First-principles data

Within DFT (r2SCAN), a neutral missing titanium atom (v_Ti) (site 1 of 2) in ordered TiMnRhGa₀.₅Al₀.₅ in P4̄m2, #115 (32-atom cell, from the pure elements) (remark: doubtful: the cells may be in different spin or electronic states, so their differences needn't come from the stated change) is found to have a ΔEf of -0.36 eV.
Within DFT-PBEsol, a neutral missing indium atom (v_In) in ordered In₀.₂₅Ga₀.₇₅As in P3m1, #156 (32-atom cell, from the pure elements) (remark: doubtful) is found to have a ΔEf of 2.32 eV.
Within DFT (r2SCAN), the (001) facet of NbVSi in Pnma, #62 (3.9 Å film) is found to have a vacuum work function of 4.39 eV.
Within DFT (LDA), CoPtAl₂ in P2₁, #4 is found to have a total magnetic moment per atom of 0.00 μ_B/atom.
Within DFT-PBEsol, the (10-10) surface of Zr3Ir2RhGa3 in P-62m (18.6 Å film) (remark: doubtful) is found to have a density of states N(E) averaged over approximately EF ± 0.2 eV of 0.591 states/eV per atom.
Neutral hafnium on the indium site (Hf_In) in Hf₄ZnInN₂ in P6̄m2, #187 (32-atom cell, from the pure elements) was studied in hybrid DFT (HSE06) (remark: doubtful: it includes the strain energy of another functional's geometry), where its ΔEf equals 1.04 eV.
Within DFT-PBEsol, CaLa4Zn5 in P4/mmm is found to have a density of states N(E) averaged over approximately EF ± 0.2 eV of 0.877 states/eV per atom, a Hill shear modulus of 26.41 GPa, a modulus of elasticity (Hill average) of 66.81 GPa, a C11 of 67.17 GPa, a C12 of 38.95 GPa and a C13 of 35.29 GPa.
Ti₂MoGe₆ in C222, #21 was studied in hybrid DFT (HSE06), where its calculated band gap equals 0.00 eV.
Within DFT-PBEsol, a neutral missing scandium atom (v_Sc) in ScHfZn₂ in P4/mmm, #123 (32-atom cell, from the pure elements) is found to have a ΔEf of 2.39 eV.
La2AgF8 in C2/m was studied in DFT (r2SCAN), where its lattice parameter a equals 7.569 Å, its b equals 11.33 Å and its lattice parameter c equals 4.422 Å.
1T-zirconium(IV) telluride was studied in DFT (LDA) (remark: doubtful), where its density of states N(E) averaged over approximately EF ± 0.4 eV equals 0.323 states/eV per atom.
Within hybrid DFT (HSE06), the (001) facet of Sc₄FeBi in C2/c, #15 (10.3 Å film) is found to have a calculated band gap of 0.00 eV.
Ta₂NbWCo₂ in Fmm2, #42 was studied in r2SCAN+rVV10, where its cell volume per atom equals 14.8 Å^3/atom.
Cu₈As in I4/mmm, #139 was studied in DFT-PBEsol, where its density of states N(E) averaged over approximately EF ± 0.2 eV equals 0.321 states/eV per atom.
Co₂NiAu₆Ga₆ in R3, #146 was studied in HISS, where its density of states N(E) averaged over approximately EF ± 0.4 eV equals 0.382 states/eV per atom.
Within DFT-PBEsol, the (001) facet of CoNi₂ in C2/c, #15 (12.0 Å film) is found to have a density of states N(E) averaged over approximately EF ± 0.2 eV of 1.197 states/eV per atom, a degree of spin polarisation around EF of -72.00 % and a highest spin moment of any atom of 1.831 μ_B.
HgZn3Te4 in Pmm2 was studied in DFT-PBEsol, where its Debye temperature from elastic constants equals 196.4 K.
InAl5Sb6 in Pm was studied in PET-MAD-S 1.6 (machine-learned potential), where its formation enthalpy equals -0.25 eV atom⁻¹.
Within r2SCAN+D3(BJ)-ATM, an ultrathin sheet of ordered MoS₀.₅Se₀.₅Te (remark: doubtful) is found to have an E_vac − E_VBM of 5.35 eV.
Within DFT (r2SCAN), a cadmium-on-indium substitution (Cd_In) in In₂MnTeO₈ in Cmmm, #65 (1 in 4) is found to have a total spin magnetic moment of the cell of 5 μ_B and a highest spin moment of any atom of 2.629 μ_B.
TiMoTaC3 in C2/m was studied in DFT (r2SCAN), where its lattice parameter a equals 5.371 Å, its b equals 9.320 Å, its lattice parameter c equals 5.366 Å, its density equals 9.465 g/cm^3, its mean NN distance equals 2.178 Å and its β angle of the conventional unit cell equals 109.5 °.
The (112̄0) facet of Hf₄GaGeC₂ in P6̄m2, #187 (4.9 Å film) was studied in hybrid DFT (HSE06), where its calculated band gap equals 0.00 eV.
BaMgAu in P6̄2m, #189 was studied in DFT-PBEsol, where its density of states N(E) averaged over approximately EF ± 0.2 eV equals 0.760 states/eV per atom, its Hill shear modulus equals 12.11 GPa, its modulus of elasticity (Hill average) equals 32.82 GPa, its C11 equals 44.08 GPa, its C12 equals 31.06 GPa and its C13 equals 33.09 GPa.
The (100) facet of HfNb₅C₄ in C2/m, #12 (13.2 Å film) was studied in HSEsol, where its vacuum work function equals 4.40 eV.
The (010) facet of nickel arsenide sulfide in Pca2₁, #29 (11.2 Å film) was studied in HSE12s (remark: doubtful: it includes the strain energy of another functional's geometry), where its surface formation energy equals 0.59 J/m^2.
Within WC, the (112̄0) facet of ordered Ba₀.₇₅Ca₀.₂₅ in P6̄m2, #187 (6.3 Å film) (remark: doubtful: it includes the strain energy of another functional's geometry) is found to have a surface formation energy of 0.41 J/m^2.
Within DFT-PBEsol, CuAg₃Hg₂Si₂Se₄Te₄ in C2, #5 is found to have a calculated band gap of 0.23 eV.
Within HSE12s, Mg₉In₂Al in P4/mmm, #123 is found to have a density of states N(E) averaged over approximately EF ± 0.4 eV of 0.358 states/eV per atom.
Within DFT (r2SCAN), CdIn₂SnAs₃P in Cm, #8 is found to have a formation enthalpy of -0.29 eV atom⁻¹.
CaAgAl3 in I4mm was studied in DFT (r2SCAN), where its density of states N(E) averaged over approximately EF ± 0.4 eV equals 0.337 states/eV per atom.
Within DFT-PBEsol, the (010) surface of BaO3 in Aea2 (10.7 Å film) is found to have an E_vac − E_VBM of 4.47 eV.
LaInAl in P31m, #157 was studied in OFR2, where its density of states N(E) averaged over approximately EF ± 0.4 eV equals 0.602 states/eV per atom.